Compound	Space group	Case	Theory	Remark	Result	expt.
antimony(III) fluoride (SbF$_3$)	Ama2, #40	(100) slab	DFT (r2SCAN)	-	surface energy 0.2 J/m2	-
Cr$_2$SSe$_2$	P2$_1$/m, #11	-	hybrid DFT (HSE06)	-	calculated E$_g$ 1.2 eV	-
AlB$_2$InO$_6$	R$\bar{3}$, #148	-	DFT (r2SCAN)	-	total magnetic moment per atom 0.0 μB/atom	-
niobium monoboride (NbB)	I4$_1$/amd, #141	(114) slab	DFT (r2SCAN)	-	work function 3.7 eV	NbB (Cmcm): work function = 3.61 eV (298 K)
Al$_2$Cr$_5$Si	I4/mcm, #140	double counting: fixed, bands: pbesol, kelvin: 600	PBEsol+DMFT at 600 K with a fixed double counting	-	magnetic-ion share of the DMFT DOS at the gap edge where that share is smaller (0 if gapless or if a wide band sets the gap) 0.00 %	-
As$_4$BaGa$_2$La$_2$	P2$_1$/c, #14	-	DFT (r2SCAN)	-	volume 28 Å³ per atom	-
Au2SnMoS6	P1	-	r2SCAN+rVV10	-	calculated E$_g$^dir 0.69 eV	-
CsScGeS4	I222	-	G0W0 with the Bethe-Salpeter equation (from r2SCAN)	-	calculated optical gap E$_{opt}$ from G_0W_0 plus the Bethe-Salpeter equation 3.56 eV; lowest G₀W₀-BSE excitation energy at Q = 0 3.56 eV; calculated excitonic binding energy entering the optical bandgap 1.21 eV	-
Br$_6$CdSn	R$\bar{3}$, #148	-	hybrid DFT (HSE06)	-	calculated E$_g$^dir 1.96 eV; calculated E$_g$ (with SOC) 1.84 eV	-
LiN$_2$O$_6$Rb	P2$_1$, #4	-	derived from DFT (r2SCAN)	-	band gap of the r2SCAN starting point for G0W0 3.79 eV	-
B$_{10}$C$_2$Ti$_7$	P$\bar{6}$m2, #187	partner: Ti(0001), face: (0 0 1)	a learned potential, on a structure that it relaxed and DFT didn't	-	ML force field W$_{adh}$ for the interface with Ti(0001) (MLFF-optimised structure, not re-optimised by DFT) 8.58 J/m2	-
BiNbO$_6$Re	Pna2$_1$, #33	-	hybrid DFT (HSE06)	-	calculated E$_g$ 2.2 eV	-
BaFe$_2$N$_4$Ni$_2$	P2, #3	-	DFT (r2SCAN)	-	total magnetic moment per atom 0.4 μB/atom	-
Ge$_4$Ni	P$\bar{3}$m1, #164	-	DFT (r2SCAN)	-	ρ 6.30 g/cm^3; energy above the lowest-energy combination of other phases 46 meV atom⁻¹; cohesion energy 4.09 eV atom⁻¹; electronic DOS g(E$_F$) 0.21 per eV per atom	-
Fe$_2$Pd$_4$Sn$_5$Ti$_2$Zr$_3$	P4$_2$/nmc, #137	-	DFT (PBEsol)	-	shear elastic modulus 62 GPa; elastic modulus 161 GPa	-
NaCl-type GeTh	-	-	hybrid DFT (HSE06)	-	calculated E$_g$ 0.0 eV	-
Fe$_9$Mn$_3$O$_{16}$	P$\bar{4}$m2, #115	-	r2SCAN+U	-	ρ 4.95 g/cm^3; energy above the lowest-energy combination of other phases 4 meV atom⁻¹	-
Mg$_2$PdPt	I4/mmm, #139	-	DFT (r2SCAN)	-	formation energy -0.8 eV atom⁻¹	-
NiHfO3	R3c	-	r2SCAN+U	-	volume 11 Å³ per atom	-
La2Cu2O5	P2/c	-	r2SCAN+U	-	largest atomic magnetic moment 0.61 μB; magnetisation μ$_{0M}$ 0.00 T; energy by which FM order is favored over the best competing order -120 meV per magnetic atom	-
AlN$_4$Sc$_3$	Pmn2$_1$, #31	-	DFT (r2SCAN)	-	ρ 4.04 g/cm^3; energy above the lowest-energy combination of other phases 41 meV atom⁻¹; cohesion energy 6.36 eV atom⁻¹	-
C$_6$N$_{12}$Na$_3$PbTi$_2$	R3, #146	-	DFT (r2SCAN)	-	formation energy -0.5 eV atom⁻¹	-
Fe$_2$SiTi	Pnma, #62	-	DFT (r2SCAN)	-	formation energy -0.3 eV atom⁻¹	-
Pt3CTe	Pc	-	r2SCAN+rVV10	-	ρ 13.73 g/cm^3; energy above the lowest-energy combination of other phases 77 meV atom⁻¹; cohesion energy 5.79 eV atom⁻¹; electronic DOS g(E$_F$) 0.63 per eV per atom	-
C$_{23}$F$_{12}$K$_2$NPSi	P1, #1	-	r2SCAN+rVV10	-	formation energy -1.2 eV atom⁻¹	-
CuGa	C2/m, #12	-	the learned potential PET-MAD, at its own relaxed structure and not DFT's	-	mean atomic volume of the MLFF-optimized structure 14.16 Å³ per atom; MLIP formation energy (MLIP-relaxed structures) -0.113 eV atom⁻¹; MLIP energy above competing phases (MLIP-relaxed structures) -1 meV atom⁻¹	-
AgBi$_2$Te$_4$	Pm, #6	-	r2SCAN+rVV10	-	total magnetic moment per atom 0.0 μB/atom	-
GeS2	P42/nmc	-	r2SCAN+rVV10	-	total magnetic moment per atom 0.0 μB/atom	-
GeH$_2$MgO$_4$	P2$_1$, #4	-	HSE06+D3	-	calculated E$_g$ 5.4 eV	-
Ga$_2$PdSe$_4$	C2/m, #12	-	r2SCAN+rVV10	-	volume 24 Å³ per atom	-
BaCo2SnN2	P-1	-	DFT (r2SCAN)	the magnetic order is undecided	largest atomic magnetic moment 2.01 μB; absolute spin polarisation at the Fermi level 38 %	-
Mg$_5$O$_6$V	C2/m, #12	-	DFT (r2SCAN)	-	shear elastic modulus 129 GPa; elastic modulus 308 GPa	-